Calculated properties

CaMg$_{9}$Al$_{3}$ in C2/m by r²SCAN -> single-crystal elastic constant C46 -0.1 GPa
beta-Cu2P2O7 in C2/m by r²SCAN -> single-crystal elastic constant C46 25.6 GPa